Simulation summary

With r²SCAN+U, we obtain for triclinic copper nickel fluoride (CuNiF<sub>6</sub>) (P-1, No. 2) a shear modulus of 42 GPa and a Young's modulus of 101 GPa.